First-principles data

[the study of a defect (r²SCAN, against HSE06's band edges)] Li6 O7 Zr2 (C2/c), vacancy on the oxygen sublattice: formation energy of V_O at midgap in the O-poor limit = -1.32 eV
[r2SCAN meta-GGA] Cd4 In1 Li8 Sb1 Sn2 Te16 (Pm): elastic shear modulus = 10 GPa, Young's modulus (Y) = 26 GPa